Simulation summary

r2SCAN meta-GGA gives the cubic GaAl3P4 (100) surface (space group P-43m, no. 215) (remark: on (100), next to Al and P) a DFT-r2SCAN energy of side-by-side H2 dissociation products of -0.81 eV.
r2SCAN meta-GGA predicts that the tetragonal Zr4PtAl (112) surface (space group I422, no. 97) has a γ_surf of 1.8 J/m2.